Simulation summary

At the r2SCAN on HSE06 geometries level, hafnium substituting for indium complexed with an indium vacancy in monoclinic ZnGaInO4 in P2/m (Ga and Zn ordered in rows, charge -1, spin 1/2, on the In site with 6 O at a mean 2.19 Å and the In site with 6 O at a mean 2.19 Å, about C1 symmetry, nucleus: In with 6 O at 2.10 to 2.26 Å, 2.23 Å from the atom with the most spin) shows a quadrupole coupling eQVzz/h of ¹¹⁵In of 147 MHz and a net spin on the atom (in its Voronoi cell) of -0.006 electrons.
At the HSE06 level, chromium substituting for indium in bixbyite In2O3 (charge 0, spin 3/2, on the In site with 6 O at a mean 2.18 Å, about S6 symmetry, nucleus: In with 6 O at 2.13 to 2.24 Å, 3.81 Å from the atom with the most spin, mean of 6 alike) (remark: the sign means little, as η is near 1) shows a quadrupole coupling eQVzz/h of ¹¹⁵In of 117 MHz and a field-gradient asymmetry η of 0.92.